Computed values

[LDA] GaSb-I, +3% [110] uniaxial strain, lateral dimensions fixed: calculated band gap = 0.00 eV; vs expt.: unstrained GaSb (zincblende, F-43m): band gap = 0.75 eV (300 K)
[HSE06@PBE] monoclinic BaSnN₂C₂S₂Cl₂ [#6], -0.8% biaxial strain parallel to (001) (remark: doubtful: the step to a band edge, which was taken from another method's bands, may not hold here): calculated band gap = 3.36 eV